Simulation summary

4H-SiC(0001), with one H on each top Si atom, etch step (*C)3Si• + ClF3(g) → (*C)3SiF + ClF2(g) (the dangling bond taking F from ClF3), 0.98 nm² cell by HSE06-D3(BJ)//r²SCAN+rVV10 (remark: not checked against measurements; a state is metallic, and so sensitive to the k-mesh; a structure isn't fully relaxed; its electronic state is in doubt; on the hexagonally stacked one of this polytype's two terraces) → energy required to desorb the volatile reaction product 0.08 eV
otherwise H-covered Ge(001)-2×1, reaction SnH2* → Sn* + H2(g) (elimination from an adsorbed fragment; the group's H leaves with one of its own H atoms) bridging neighbouring atoms of two dimers in one row (Ge and Ge), 2.56 nm² cell by HSE06-D3(BJ)//r²SCAN+rVV10 with a ωB97M-V cluster correction (remark: not checked against measurements; includes a rearrangement after desorption) → energy needed to release the adsorbed product into the gas phase -0.25 eV
AlN(10-10), with one OH on each top Al and one H on each top N, etch step *Al + *NH + HCl(g) + H2O(g) → *Al-Cl + *NH-H + H2O(g) (HCl splitting its H-Cl bond over Al and NH, with H2O as the proton's relay), 0.93 nm² cell by rev-vdW-DF2//r²SCAN+rVV10 (remark: not checked against measurements; a better way to the gas may need less; the surface is metastable, as it has a lower form) → energy required to desorb the volatile reaction product 0.44 eV
α-quartz SiO2(10-10) with a vicinal silanol density of 7.6 nm⁻², etch step (*O)2SiF2 + HF(g) + H2O(g) → (*O)SiF3 + *OH + H2O(g) (HF breaking the Si-O back bond, with H2O as the proton's relay; once the site has reacted with 1 HF), 1.31 nm² cell by r²SCAN+rVV10 (remark: not checked against measurements; a better way to the gas may need less) → energy required to desorb the volatile reaction product 0.09 eV
bare hexagonal La2O3(0001), etch step *OH + *OH → *O + H2O(g) (H2O forming from OH and a neighbouring OH; once the site has reacted with 2 HF), 1.20 nm² cell by r²SCAN+rVV10 (remark: not checked against measurements; other bonds change too) → energy required to desorb the volatile reaction product 0.81 eV